Calculated properties

## Ca3AuAl3Ge2 (P31m), neutral Al vacancy, 27-atom cell
HSEsol results
electronic density of states near the Fermi level (within about 0.4 eV): 0.212 states/eV per atom

## pyrite-type PdSe₂, Bi substitutional on Pd (BiPd), 1 in 8
r2SCAN results
electronic density of states near the Fermi level (within about 0.4 eV): 0.516 states/eV per atom

## VMoS₄, sheet
HSE06 results
electronic density of states near the Fermi level (within about 0.4 eV): 0.291 states/eV per atom

## tetragonal Zn₃Zr₄Hf (P4/mmm), Nb substitutional on Zr (NbZr) (next to 4 Hf, 4 Zn and 4 Zr), 1 in 16
r²SCAN+SOC results
electronic density of states near the Fermi level (within about 0.4 eV): 0.754 states/eV per atom

## monoclinic Cu₈AgNiPt₂ (P2/m), neutral Cu on the Pt site (CuPt), 24-atom cell
r²SCAN+SOC results
electronic density of states near the Fermi level (within about 0.4 eV): 0.474 states/eV per atom

## tetragonal Sn₄Ir (P4/nbm)
PBEsol results
electronic density of states near the Fermi level (within about 0.4 eV): 0.358 states/eV per atom

## HfNiCuIn (F-43m), Ti substituting for Hf, 1 in 8
BLYP results
electronic density of states near the Fermi level (within about 0.4 eV): 0.454 states/eV per atom

## Mg3TiTa3N8 (R-3m), neutral Mg interstitial, 30-atom cell
vdW-DF2 results
electronic density of states near the Fermi level (within about 0.4 eV): 0.271 states/eV per atom

## La4GeAs2 (I-42d)
HISS results
electronic density of states near the Fermi level (within about 0.4 eV): 0.720 states/eV per atom

## La8Ru3Pt2 (P-1), neutral Pt-on-Ru antisite (6-fold site), 26-atom cell
HSE06 results
electronic density of states near the Fermi level (within about 0.4 eV): 0.578 states/eV per atom

## hexagonal Ir₂Ti₃Ge₃ (P6̄2m)
LDA results
remark: doubtful: the average over energy may be far from the value at the Fermi level itself, and can even change the other way
electronic density of states near the Fermi level (within about 0.4 eV): 0.623 states/eV per atom

## VRu2Ga (Fm-3m), neutral Ru-on-Ga antisite, 32-atom cell
r2SCAN results
electronic density of states near the Fermi level (within about 0.4 eV): 0.345 states/eV per atom

## monoclinic SnHgPb₂TeSe₃ (Pm)
HSE06 results
electronic density of states near the Fermi level (within about 0.4 eV): 0.071 states/eV per atom

## hexagonal SnBa₃N (P6₃/mmc), neutral missing N atom (VN), 30-atom cell
PBEsol results
electronic density of states near the Fermi level (within about 0.4 eV): 0.714 states/eV per atom

## trigonal Ir₃HfB₄ (P3̄), neutral missing Ir atom (VIr), 48-atom cell
rev-vdW-DF2 results
electronic density of states near the Fermi level (within about 0.4 eV): 0.242 states/eV per atom

## triclinic Al₃Au₈La₃ (P1̄), neutral Au on the Al site (AuAl) (8-fold site), 28-atom cell
vdW-DF2 results
electronic density of states near the Fermi level (within about 0.4 eV): 0.538 states/eV per atom

## tetragonal ZnIr₅Mg₂B₂ (P4/mbm), neutral B on the Mg site (BMg), 40-atom cell
r2SCAN results
electronic density of states near the Fermi level (within about 0.4 eV): 0.316 states/eV per atom

## BaNb7O9 (P4/mmm), Cd substituting for Nb (site 1 of 3), 1 in 14
PBEsol results
remark: doubtful
electronic density of states near the Fermi level (within about 0.4 eV): 0.252 states/eV per atom

## PtPd6Au2 (C2/m)
mBEEF results
electronic density of states near the Fermi level (within about 0.4 eV): 1.367 states/eV per atom

## trigonal SnGe₁₄C (P3m1), neutral missing Ge atom (VGe) (site 13 of 14), 48-atom cell
PBEsol results
electronic density of states near the Fermi level (within about 0.4 eV): 0.206 states/eV per atom

## Ca3Pt4Si2 (C2/m), neutral Pt vacancy (9-fold site), 27-atom cell
LDA results
electronic density of states near the Fermi level (within about 0.4 eV): 0.487 states/eV per atom

## triclinic Sn₃PtSr₃ (P1̄)
r2SCAN results
electronic density of states near the Fermi level (within about 0.4 eV): 0.401 states/eV per atom

## rhombohedral Sn₄Pd₂Sb (R3̄m), neutral Sn on the Sb site (SnSb), 28-atom cell
PBEsol results
electronic density of states near the Fermi level (within about 0.4 eV): 0.450 states/eV per atom

## tetragonal AgY₄ (I4/mmm)
WC results
electronic density of states near the Fermi level (within about 0.4 eV): 1.470 states/eV per atom

## monoclinic Al₄Mo (Cm)
PBEsol results
electronic density of states near the Fermi level (within about 0.4 eV): 0.372 states/eV per atom

## tetragonal Pd₆PtCr (P4/mmm), Au substitutional on Pt (AuPt), 1 in 4
PBEsol results
electronic density of states near the Fermi level (within about 0.4 eV): 1.331 states/eV per atom
spin polarization near EF: 31.10 %
max. atomic spin moment ms: 2.682 μB

## orthorhombic W₂CaB₆ (Immm)
r²SCAN+SOC results
electronic density of states near the Fermi level (within about 0.4 eV): 0.262 states/eV per atom

## monoclinic PdPt₅Se₁₂ (C2/m)
rMGGAC results
electronic density of states near the Fermi level (within about 0.4 eV): 0.136 states/eV per atom

## tetragonal CaSi₃ (I4/mmm), Bi substitutional on Si (BiSi) (site 2 of 2), 1 in 48
HSE06 results
electronic density of states near the Fermi level (within about 0.4 eV): 0.274 states/eV per atom

## tetragonal FeMnSi₂ (P4/mmm), Co substitutional on Fe (CoFe), 1 in 8
r²SCAN+rVV10 results
electronic density of states near the Fermi level (within about 0.4 eV): 0.664 states/eV per atom

## K2NiF4-type VSr₂O₄
r2SCAN results
electronic density of states near the Fermi level (within about 0.4 eV): 0.266 states/eV per atom
spin polarization near EF: 94.86 %
max. atomic spin moment ms: 0.858 μB

## orthorhombic NiSi (Pmmn), Al substitutional on Ni (AlNi), 1 in 16
r2SCAN results
electronic density of states near the Fermi level (within about 0.4 eV): 0.332 states/eV per atom